Within WC, a (10-10) slab of CoPt5 (P-62m) (16.4 Å film) is found to have a work function of 5.23 eV.
Within r2SCAN meta-GGA, a (010) film of PdNi2P (about 8 Å thick (on the ordered crystal's own axes), with Rh for the outermost Pd) is found to have a work function of 4.58 eV.